First-principles data

PBE0 run on rhombohedral LiIrSSe (R3m, no. 160) finished: computed smallest direct gap = 2.637 eV
DFT-PBEsol run on rhombohedral Cu₃Al (R-3m, no. 166) finished: volume = 12.3 Å³ per atom
DFT-r2SCAN run on monoclinic Ag₂HgSiS₃Te (Cm, no. 8) (remark: without LO-TO splitting) finished: highest zone-center phonon frequency = 500 cm⁻¹
HSE06+D3 run on PbCdBr2I2 (C2/m) finished: shortest distance from I to its first shell of neighbours = 3.001 Å, longest distance from I to its first shell of neighbours = 3.235 Å
DFT-r2SCAN run on Mg4ZnO5 (R-3m) finished: computed band gap = 4.22 eV
DD-RSH-CAM run on trigonal In₅AlP₄As₂ (P3m1, no. 156), biaxially strained by +0.8% in the (0001) plane finished: computed smallest direct gap = 1.228 eV
DFT-HSE06 run on NaMgVO4 (Cmcm) finished: computed smallest direct gap = 5.285 eV
r²SCAN+SOC run on rhombohedral Pd₅In (R32, no. 155) finished: density of states within about 0.2 eV of the Fermi level = 0.725 states/eV per atom
BLYP+SOC run on tetragonal Fr₂SnCl₄ (I4/mmm, no. 139) (remark: without LO-TO splitting) finished: highest zone-center phonon frequency = 166 cm⁻¹
DFT-PBEsol run on tetragonal HfZrSn (I4mm, no. 107) finished: resistivity times mean free path, ρλ (mean over directions) = 29.16 10⁻¹⁶ Ω m², resistivity times mean free path, ρλ (in the basal plane) = 39.28 10⁻¹⁶ Ω m², resistivity times mean free path, ρλ (along c) = 19.25 10⁻¹⁶ Ω m², Poisson's ratio (Hill average) = 0.313
r²SCAN+D3(BJ)-ATM run on hexagonal Mg₂ScZn₆ (P6/mmm, no. 191) finished: volume = 16.4 Å³ per atom
r²SCAN+SOC run on In3Al2P2Sb3 (R3m) finished: volume = 28.9 Å³ per atom